formula, symmetry, case, method, result
Y3In5N8 (yttrium indium nitride), "Cmm2, orthorhombic", +1.2% biaxial strain in the (001) plane, DFT (LDA), "energy relative to the unstrained cell 3.938 meV/atom; mean in-plane stress, positive in tension 4.367 GPa"
Rb2PbClF6, "Fm-3m, cubic", -, DFT-PBEsol, density of states within about 0.2 eV of the Fermi level 0.834 states/eV per atom; elastic constant C11 17.64 GPa; elastic constant C12 22.44 GPa; elastic constant C44 -6.14 GPa